Simulation summary

dried amorphous SiO₂ with 1.4 × 10¹⁴ free OH/cm² and strained, exposed surface Si, aniline adsorbed, lateral cell area: 1.45 nm² | rev-vdW-DF2//r²SCAN+rVV10 (remark: not checked against measurements; one patch of a glass that a learned potential made; the slab has a lower form) | molecular E_ads, negative for exothermic adsorption: -1.64 eV
bare Cu(111) surface, tricarbonyl(2,3-dimethylbutadiene)ruthenium adsorbed on a full inhibitor layer of pyridine (bound by pyridine → C5H4N* + ½ H2; 4.7 per nm²), less one molecule per cell,, lateral cell area: 1.48 nm² | optB88-vdW//r²SCAN+rVV10 (remark: not checked against measurements) | molecular E_ads, negative for exothermic adsorption: -1.08 eV